First-principles data

## gaseous GeH2F⁺, singlet, cation of: fluorogermyl radical
ωB97X-D3(BJ) results
zero-point energy: 0.466 eV

## gaseous Mo(OAc)2⁻, sextet, anion of: bis(acetato)molybdenum
ωB97X-D3(BJ) results
remark: a ground state's spin is unsure
zero-point energy: 2.747 eV

## gaseous SiMeI2⁻, singlet, anion of: diiodo(methyl)silicon
ωB97X-D3(BJ) results
zero-point energy: 1.045 eV
lowest harmonic wavenumber: 68 cm-1
highest harmonic wavenumber: 3140 cm-1

## gaseous FeOBr2⁺, sextet, rearranged, cation of: dibromooxoiron
ωB97X-D3(BJ) results
zero-point energy: 0.122 eV

## gaseous Hf(NH2)2(NMe2)⁺, singlet, cation of: diamido(dimethylamido)hafnium
ωB97X-D3(BJ) results
zero-point energy: 3.606 eV

## gaseous Ta(SH)5⁺, doublet, cation of: pentakis(sulfanyl)tantalum
ωB97X-D3(BJ) results
zero-point energy: 1.306 eV

## gaseous SiEtF⁻, doublet, anion of: ethylfluorosilicon
ωB97X-D3(BJ) results
zero-point energy: 1.806 eV

## gaseous BH(OEt)⁻, singlet, anion of: ethoxohydridoboron
ωB97X-D3(BJ) results
zero-point energy: 2.171 eV

## gaseous Si(OEt), name: ethoxosilicon
ωB97X-D3(BJ) results
zero-point energy: 1.930 eV

## gaseous Si3Cl8⁺, doublet, cation of: octachlorotrisilane
ωB97X-D3(BJ) results
zero-point energy: 0.469 eV

## gaseous WF6(NMe3)⁺, doublet, in loosely held pieces, cation of: hexafluoro(trimethylamine)tungsten
ωB97X-D3(BJ) results
zero-point energy: 3.680 eV

## gaseous SiHFI2⁺, doublet, cation of: fluorodiiodosilane
ωB97X-D3(BJ) results
zero-point energy: 0.372 eV
lowest harmonic wavenumber: 114 cm-1
highest harmonic wavenumber: 2369 cm-1

## gaseous SnH2⁻, doublet, anion of: tin dihydride
ωB97X-D3(BJ) results
zero-point energy: 0.245 eV

## gaseous Zn(OAc)⁻, singlet, rearranged, anion of: (acetato)zinc
ωB97X-D3(BJ) results
zero-point energy: 1.355 eV
lowest harmonic wavenumber: 49 cm-1
highest harmonic wavenumber: 3149 cm-1

## gaseous Ge(tBu)Cl3⁺, doublet, cation of: (tert-butyl)trichlorogermane
ωB97X-D3(BJ) results
zero-point energy: 3.396 eV

## gaseous AlMe2(OMe)⁻, doublet, anion of: methoxodimethylaluminium
ωB97X-D3(BJ) results
remark: the ion is at best metastable
zero-point energy: 3.028 eV